DFT-r2SCAN predicts that orthorhombic Ba3O (space group Cmme) has a density of states within about 0.2 eV of the Fermi energy of 1.059 states/eV per atom.
DFT-HSE06 predicts that Ga2GeO5 (space group Cmcm) has a theoretical electronic band gap of 4.49 eV.
DFT-HSE06 predicts that tetragonal WTi8 (space group I4/mmm) has a theoretical electronic band gap of 0.00 eV.
DFT-PBEsol gives tetragonal U2Cu2In (space group P4/mbm) (remark: not the ground state) a heat of formation of 0.35 eV per atom.
DFT-PBEsol gives tetragonal TiWCo4Ag2 (space group P-4m2) a density of states within about 0.2 eV of the Fermi energy of 0.438 states/eV per atom.
DFT-HSE06 predicts that rhombohedral Cd4HgSe2Te3 (space group R3m) (at 1 GPa) has a theoretical electronic band gap of 0.78 eV.
CHGNet 0.3.0 (machine-learned potential) gives orthorhombic AgCuHgGeSe4 (space group Ama2) (+2.4% uniaxial strain along [100]) an atomic volume of 25.8 Å^3/atom.
DFT-HSE06 predicts that β-BaB2O4 (+2% uniaxial strain along [0001]) has a theoretical electronic band gap of 6.53 eV. Experiment gives unstrained BaB2O4 (R3c) a band gap of 6.2 eV (direct).
DFT-PBEsol gives BaCaMn4As4 (space group Pm) (remark: not the ground state) a magnetic moment of 0.95 μB/atom.
DFT-HSE06 gives Ag2CuIn2 (space group I4/mmm) a wavenumber of the lowest-lying optical phonon at the Brillouin zone centre (negative if imaginary) of 36.28 1/cm.
DFT-PBEsol gives trigonal Cr2NbWN4 (space group P3m1) (-0.8% biaxial strain in the (0001) plane) a density of states within about 0.2 eV of the Fermi energy of 0.438 states/eV per atom, a strain energy per atom of 2.527 meV atom⁻¹ and an average in-plane normal stress (+ tensile, − compressive) of -4.367 GPa.
optB86b-vdW gives cubic Sr2TiRuO6 (space group Fm-3m) a magnetic moment of 0.20 μB/atom.
DFT-r2SCAN predicts that orthorhombic W4Ru2CoCu (space group Amm2) (+2% uniaxial strain along [001], other dimensions held) has a theoretical electronic band gap of 0.00 eV.
rev-vdW-DF2 gives rhombohedral CdS (space group R-3m) a directionally averaged hole effective mass (harmonic mean) of 0.352 m_e, a Voigt–Reuss–Hill shear modulus of 9.91 GPa, an aggregate Young's modulus Y (VRH) of 26.70 GPa, a c11 of 81.76 GPa and a c12 of 45.00 GPa. In the lab, CdS (P63mc) shows a hole mass of 0.8 m_e (density-of-states), a shear modulus of 15 GPa and a Young's modulus of 45 GPa.
DFT-r2SCAN gives Li2Sc2SiS6 (space group Cc) a theoretical electronic band gap of 2.90 eV.
DFT-HSE06 predicts that trigonal MgCePd2P2 (space group P-3m1) has a theoretical electronic band gap of 0.54 eV.